First-principles data

Within r2SCANh, trigonal Ge3SiO8 (P3221) is found to have a calculated band gap Eg of 5.66 eV.
A (20-21) slab of 4H hexagonal Ag was studied in r2SCAN, where its surface energy σ equals 0.98 J m⁻². As measured, Ag (Fm-3m) has a mean surface energy of 1.14 J/m² (crystal-vapor).